r2SCAN meta-GGA run on orthorhombic BaBi2Ta2O9 (barium bismuth tantalate) (Cmc21, #36) finished: mean Bader charge (Ba) = 1.58 e, mean Bader charge (Bi) = 1.98 e, mean Bader charge (Ta) = 3.01 e, mean Bader charge (O) = -1.28 e